DFT results

compound	space group	method	remark	ΔH_mix relative to Al6N5P (R3) and Ga6N5P (R3) [meV/atom]
Al3Ga3N5P	P1	vdW-DF-cx	doubtful: it includes the strain energy of another functional's geometry	-3.582
Al5GaN5P	R3	PBEsol+D3	doubtful: it includes the strain energy of another functional's geometry	-10.76